Within rev-vdW-DF2, the reaction Ni(acac)* → Ni* + acac* on Ni(111) (acac: acetylacetonate) is found to have a r(Ni···O) of the scissile bond in the transition structure of 2.44 angstrom, a magnitude of the imaginary frequency at the transition state in the rigid-slab approximation of 60 1/cm, a total net Bader charge of the adsorbed species in the TS geometry of -0.77 e and an E_ZPE(TS) − E_ZPE(IS) of -0.08 eV.